DFT results

* Cs2PdSb2 (space group C2/c), Ir substituting for Pd, site fraction 1/6: r²SCAN net spin moment of the cell 1 μB, largest spin moment on one atom 0.604 μB
* Mo3N6TiZr2 (space group P312), neutral Zr on the Mo site (site 3 of 3), 36-atom supercell: r²SCAN mean outward shift of the defect site's first shell of neighbours 0.024 Å, largest shift of a host atom 0.060 Å
* BaNiF6, (11-20) film, about 11 Å thick, with Cl for the outermost F: optB88-vdW net magnetic moment 0.12 μB/atom
* C6NbTa2V3 (space group P4mm), neutral vanadium vacancy (site 3 of 3), 48-atom supercell: r²SCAN mean outward shift of the defect site's first shell of neighbours 0.051 Å, largest shift of a host atom 0.151 Å
* Ag5MgY2 (space group I4/mmm), neutral Ag vacancy (next to 8 Ag, 4 Mg and 2 Y), supercell size: 32 atoms, reference: pure elements: r2SCAN+D3(BJ) (remark: doubtful: it includes the strain energy of another functional's geometry) formation energy 1.10 eV
* GeTi3 (space group Cmcm): WC (remark: doubtful: it includes the strain energy of another functional's geometry) formation energy -0.47 eV/atom
* MgLa2Zn4In3 (space group C222), Au substituting for In (4-fold site), 1 in 9: r²SCAN density of states within about 0.4 eV of the Fermi level 0.428 states/eV per atom
* gold(II) fluoride (space group Cmce), ultrathin sheet, 1 ML: rVV10 work function 6.83 eV